1. L12 Au3Li: SevenNet-l3i5 (machine-learned potential) Voigt–Reuss–Hill shear modulus 19.86 GPa, Young's modulus (Voigt–Reuss–Hill average) 55.82 GPa, elastic tensor component C11 123.1 GPa, elastic tensor component C12 85.78 GPa, elastic tensor component C44 20.70 GPa, Poisson's ratio (Voigt–Reuss–Hill average) 0.405